{"compound": "C11H21AlO6", "space_group": "#2", "method": "r²SCAN+rVV10", "electrons per atom (filled shells, Al 3p)": 1.0, "band centre from the valence band top (filled shells, Al 3p) [eV]": -4.39, "electrons per atom (filled shells, H 1s)": 0.7, "band centre from the valence band top (filled shells, H 1s) [eV]": -5.36, "electrons per atom (filled shells, C 2p)": 2.8, "band centre from the valence band top (filled shells, C 2p) [eV]": -4.96}
{"compound": "Sc2Mn5AlB2", "space_group": "#127", "method": "DFT (r2SCAN)", "electrons per atom (filled shells, B 2p)": 2.8, "band centre from the Fermi level (filled shells, B 2p) [eV]": -3.58}